Simulation summary

formula & symmetry & system & method & remark & result \\
\hline
Ni6CuAgSnPb11 & Pm & - & SevenNet-0 (machine-learned potential) & - & transverse acoustic velocity v$_{T}$ in polycrystalline form 1.297 km s⁻¹; Θ$_{D}$ (elastic) 153.8 K \\
Ru4IrNiAl4 & P4mm & (1 1 0) face, 4.1 Å film & LDA & doubtful: it includes the strain energy of another functional's geometry & surface energy 2.67 J/m^2 \\
chalcopyrite zinc tin arsenide & - & Mn$_{\mathrm{Sn}}$, 1/10 substitution & PBEsol & - & total spin moment m$_{s}$ of the cell 3 μB; maximum spin magnetic moment on a single atom 3.087 μB \\
ordered Ba$_{0.5}$Ca$_{0.5}$O & Pnma & (010)-oriented surface, 7.3 Å slab & PBEsol & - & E$_{vac}$ − E$_{CBM}$ 1.19 eV \\
lithium ozonide & No. 44 & (100) face, 5.4 Å slab & LDA & doubtful: it includes the strain energy of another functional's geometry & surface energy 0.28 J/m^2 \\
Cd3Hg2SeS4 & Imm2 & - & PBEsol & - & E$_{mix}$ (ref. Cd$_{3}$Hg$_{2}$Se$_{5}$ and Cd$_{3}$Hg$_{2}$S$_{5}$, both Imm2) 8.082 meV/atom \\
BaSrGa$_{4}$Te$_{8}$ (barium strontium gallium telluride) & No. 21 & - & HSE06 & doubtful: it includes the strain energy of another functional's geometry & E$_{mix}$ (ref. SrGa$_{2}$Te$_{4}$ and BaGa$_{2}$Te$_{4}$, both Cccm) 0.808 meV/atom \\
intermetallic PtNi$_{2}$CuAl$_{4}$ & No. 99 & (110) face, 6.2 Å slab & HSE06 & doubtful: it includes the strain energy of another functional's geometry & surface energy 1.39 J/m^2 \\
CuMnTe2 & P-4m2 & neutral Mn-on-Te antisite, 32-atom cell, from the pure elements & LDA & doubtful: it includes the strain energy of another functional's geometry & formation energy E$_{f}$ 3.81 eV \\
alpha-silicon nitride & - & Au$_{\mathrm{Si}}$ (site 2 of 2), 1/12 substitution & r2SCAN+D3(BJ)-ATM & - & ΔE$_{sub}$ 10.34 eV \\
HfNb$_{3}$V$_{2}$N$_{6}$ (hafnium niobium vanadium nitride) & No. 156 & Ti$_{\mathrm{Hf}}$, 1/4 substitution & PET-OMAD-S (machine-learned potential) & - & ΔE$_{sub}$ -0.40 eV \\
LaY2ScIn4 & R-3m & (11-20) surface, 13.1 Å film & r2SCAN+SOC & - & work function φ 3.49 eV \\
tetragonal Ru$_{2}$Ge$_{3}$ & - & Mo$_{\mathrm{Ge}}$ (5-fold site), x_Mo = 8.33% & MVS & - & total spin moment m$_{s}$ of the cell 2.005 μB; maximum spin magnetic moment on a single atom 1.267 μB \\
HfZrTaTiO$_{8}$ & No. 3 & - & SevenNet-l3i5 (machine-learned potential) & - & bulk modulus 158 GPa \\
CaLa2Ru & C2/m & (100) surface, 12.6 Å film & r2SCAN+SOC & doubtful: it includes the strain energy of another functional's geometry & surface energy 0.44 J/m^2 \\
CsYCdBr$_{6}$ (cesium yttrium cadmium bromide) & No. 149 & neutral Cs$_{\mathrm{i}}$, 27 atoms/cell & PBEsol & - & total spin moment m$_{s}$ of the cell 1 μB; maximum spin magnetic moment on a single atom 0.384 μB \\
intermetallic Pd$_{4}$AuIn$_{3}$ & No. 123 & neutral Au$_{\mathrm{Pd}}$, 32 atoms/cell & optB88-vdW & - & density of electronic states g(E) within roughly 0.4 eV on either side of the Fermi level 0.353 states/eV per atom \\
B2 RhIn & - & Sn$_{\mathrm{In}}$, 1/16 substitution & HSEsol & - & density of electronic states g(E) within roughly 0.4 eV on either side of the Fermi level 0.449 states/eV per atom \\
Pb$_{2}$STe & No. 160 & (11$\bar{2}$0) face, 8.5 Å slab & HISS & - & computed E$_{g}$ 1.99 eV \\
Mo$_{5}$S$_{6}$Se$_{4}$ & No. 8 & two-dimensional crystal, 2-layer-thick film & r2SCAN+D3(BJ)-ATM & - & E$_{vac}$ − E$_{CBM}$ 4.23 eV \\
SnGe$_{6}$Si$_{9}$ & No. 6 & neutral Li$_{\mathrm{i}}$, pure-element reservoirs, 32-atom supercell & HSE06 & doubtful: it includes the strain energy of another functional's geometry & formation energy E$_{f}$ 0.36 eV \\
Pd$_{3}$NiSi$_{4}$ (palladium nickel silicide) & No. 6 & neutral Si$_{\mathrm{Pd}}$ (site 3 of 3), 32 atoms/cell & AM05 & - & density of electronic states g(E) within roughly 0.4 eV on either side of the Fermi level 0.308 states/eV per atom \\
Mo5B3 & Fmmm & - & SG4 & - & density of electronic states g(E) within roughly 0.4 eV on either side of the Fermi level 0.511 states/eV per atom \\
D019 MoIr$_{3}$ & - & (0001) face, 8.7 Å slab & PBEsol & - & work function φ 5.44 eV \\
Nb2Mo3Si10 & Fmmm & - & PBEsol & - & Θ$_{D}$ (elastic) 707.6 K \\
SrGa$_{4}$O$_{7}$ (strontium gallium oxide) & No. 15 & Ti$_{\mathrm{Ga}}$ (site 1 of 2), 1/8 substitution & r2SCAN & - & total spin moment m$_{s}$ of the cell 0.945 μB; maximum spin magnetic moment on a single atom 0.645 μB \\
SrCaNI & R-3m & (11-20) surface, 3.9 Å film & r2SCAN & - & E$_{vac}$ − E$_{CBM}$ 1.60 eV \\
Sn$_{3}$Ge$_{2}$Se$_{10}$ & No. 12 & two-dimensional crystal, 2-layer-thick film & HSE12 & - & ionisation energy 6.49 eV \\
MoNi$_{2}$Si$_{2}$ (molybdenum nickel silicide) & No. 127 & - & rVV10 & - & density of electronic states g(E) within roughly 0.2 eV on either side of the Fermi level 0.155 states/eV per atom \\
Ba$_{3}$Hf$_{2}$VO$_{9}$ (barium hafnium vanadium oxide) & No. 164 & neutral v$_{\mathrm{O}}$ (next to 2 Hf), pure-element reservoirs, 30-atom supercell & r2SCAN & doubtful & formation energy E$_{f}$ 5.71 eV \\
ruthenium & No. 166 & (0001) face, 17.1 Å slab & rev-vdW-DF2 & - & density of electronic states g(E) within roughly 0.2 eV on either side of the Fermi level 1.042 states/eV per atom \\
BaCa$_{2}$PSb & No. 99 & - & HSE06 & - & computed E$_{g}$ 2.23 eV \\